Simulation summary

When the reaction In-O + H2S → In-SH + H-O of one molecule with one In-O bond in In2O3 (amorphous) (one representative 2.1 Å bond, the attacked indium having 5 O neighbours and the leaving O having 4 In neighbours at 99°, 106° and 126° from the bond, in the reacted configuration) is calculated with r2SCAN+rVV10 (remark: a learned potential made the glass; other bonds change too), the Bader charge on In at the site of attack is 1.83 e, the Bader effective charge of the departing O atom is -1.24 e, the QTAIM charge of the molecule's S atom is -0.49 e and the transferred-H Bader charge is 0.56 e.

We ran r2SCAN+rVV10 on the reaction In-O + NH3 → In-NH2 + H-O of one molecule with one In-O bond in amorphous InGaZnO4 (at one 2.27 Å bond picked for a low product, with the attacked In bonded to 5 O, and the leaving O to 1 Ga, 2 Zn and 1 In at angles of 90°, 95° and 118° to the bond, with the molecule beside it, before it reacts) (remark: a learned potential made the glass; other bonds change too) and found that its Bader charge on In at the site of attack is 1.90 e, its Bader effective charge of the departing O atom is -1.28 e, its QTAIM charge of the molecule's N atom is -1.32 e and its transferred-H Bader charge is 0.48 e.